DFT results

Calculations on an O atom (bonded to 2 Ga and 1 Zn; 2.83 Å from the defect) at an O vacancy holding two H (charge 0; as two H on metals; the missing O was bonded to 1 In, 1 Ga and 1 Zn; nearest metals Ga at 1.9 Å, Zn at 2.3 Å, In at 2.5 Å, Ga at 2.8 Å and Ga at 3.1 Å) in amorphous-phase InGaZnO4 with LAK on r2SCAN geometries (remark: such values missed their lab check; a learned potential made the glass; includes a lasting rearrangement of the glass) yield a ¹⁷O C_Q of 5.70 MHz.